Simulation summary

RbClO4 (I41/amd) by hybrid DFT (HSE06) -> formation energy -0.63 eV/atom [lab value: RbClO4 (Pnma): formation enthalpy -435 kJ/mol (298 K)]
UFe2SiC (Cmcm, orthorhombic) by DFT (PBE) -> formation energy -0.39 eV/atom
KLi$_{2}$FeO$_{3}$ (Cmcm) by DFT (r2SCAN) -> formation energy -1.82 eV/atom
CaICl (calcium chloride iodide) (P$\bar{3}$m1) by r²SCAN+rVV10 -> formation energy -2.29 eV/atom
CaY$_{2}$HfO$_{6}$ (R3) by hybrid DFT (HSE06) -> formation energy -3.55 eV/atom
TeF$_{4}$ (tellurium tetrafluoride) (I4$_{1}$/amd) by r²SCAN+rVV10 -> formation energy -2.05 eV/atom [lab value: TeF4 (P212121): formation enthalpy -2.1396 eV/atom (298 K)]
MnFeCoRh (F$\bar{4}$3m) by DFT (r2SCAN) -> formation energy -0.26 eV/atom
Ra2BiO3I (P21/m) by r²SCAN+rVV10 -> formation energy -2.18 eV/atom
ordered Hf$_{0.5}$Zr$_{0.5}$Co$_{2}$ (F$\bar{4}$3m) by DFT (PBE) -> formation energy -0.34 eV/atom
SrMnSn (P4/nmm) by r²SCAN+rVV10 -> formation energy -0.55 eV/atom
rock-salt potassium chloride (Fm$\bar{3}$m) by DFT (PBE) -> formation energy -2.00 eV/atom [lab value: formation enthalpy -435.9 kJ/mol (sylvite, 298 K)]
Nb$_{2}$C$_{3}$ (I$\bar{4}$3d) by DFT (r2SCAN) -> formation energy 0.12 eV/atom
PbZn(OH)$_{4}$ (C2) by r²SCAN+rVV10 -> formation energy -1.21 eV/atom
Co$_{2}$ZnGe (Fm$\bar{3}$m) by DFT (r2SCAN) -> formation energy -0.03 eV/atom
P2O2F4 (P21/m) by PBE+D3 -> formation energy -2.24 eV/atom
CsPb2Br5 (P21/c) by r²SCAN+rVV10 -> formation energy -1.34 eV/atom
K2Na2O(O2) (Immm) by r²SCAN+rVV10 -> formation energy -1.20 eV/atom
C14 Laves phase ZrRu$_{2}$ by DFT (PBE) -> formation energy -0.37 eV/atom
ordered Na$_{0.5}$Li$_{0.5}$AgCl$_{2}$ (P3m1) by r²SCAN+rVV10 -> formation energy -1.37 eV/atom
MnFeGe (P4/nmm) by DFT (r2SCAN) -> formation energy -0.13 eV/atom
Tl$_{2}$MoSiF$_{6}$ (Fm$\bar{3}$m) by r²SCAN+U -> formation energy -2.23 eV/atom
NaNiH$_{3}$ (Pm$\bar{3}$m) by DFT (r2SCAN) -> formation energy -0.23 eV/atom
Na$_{3}$Ni$_{10}$O$_{20}$ (P$\bar{1}$) by r²SCAN+rVV10 -> formation energy -1.16 eV/atom
Mn2CrBrCl5 (P1) by r²SCAN+U+rVV10 -> formation energy -1.46 eV/atom
SnGe5Te3 (P3m1) by r²SCAN+rVV10 -> formation energy 0.09 eV/atom
NiIrZnGa (R$\bar{3}$m) by DFT (r2SCAN) -> formation energy -0.36 eV/atom
Y$_{2}$CuCoO$_{6}$ (R$\bar{3}$) by r²SCAN+rVV10 -> formation energy -2.47 eV/atom
PdCrCl6 (C2) by r²SCAN+U -> formation energy -0.98 eV/atom
SrYAgSe3 (Cmcm) by HSEsol -> formation energy -1.74 eV/atom
CsNbB$_{2}$O$_{6}$ (Pmn2$_{1}$) by DFT (r2SCAN) -> formation energy -2.71 eV/atom
Rb$_{2}$Mn$_{3}$S$_{4}$ (Ibam) by DFT (PBE) -> formation energy -0.94 eV/atom
AgFe$_{2}$VO$_{6}$ (Fdd2) by DFT (PBE) -> formation energy -1.48 eV/atom